A surface Hf atom (bonded to 6 O, and to O of the adsorbate; 1.9 Å below the adsorbate-free surface's top heavy atom; one of 2 alike) beside intact adsorbed CoCp(CO)2 on hydroxylated monoclinic HfO2(-111), with 2.3 terminal OH and 2.3 bridging OH per nm² (coverage 0.76 per nm²) was studied in HSE06 ΔSCF on r2SCAN+rVV10 geometries (remark: its lab check passed, but had no case like this; a bond of the surface opens; less sure, as electrons probably drifted into a level that the hole pulls down; less sure for a transition metal in a compound), where its Hf 4f7/2 CLS relative to the substrate component equals 0.17 eV.